compound, space group, case, experimental value, method, theoretical band gap [eV]
HP-Bi2O3, P31c, under biaxial strain of +0.8% in the (10-10) plane, Bi2O3 (phase not stated): band gap = 2.8 eV (n-type), r2SCANh+SOC, 2.71